* Zr₂N₂S (P6₃/mmc, no. 194): HSE06 hybrid DFT calculated least direct gap 2.63 eV